gas-phase negative ion formation via e⁻ + OsOF → OsF + O⁻ by r2SCAN-D4//ωB97X-D3(BJ) (remark: not checked against measurements; includes a large, rough spin-orbit shift) => 0 K thermochemical threshold energy 4.46 eV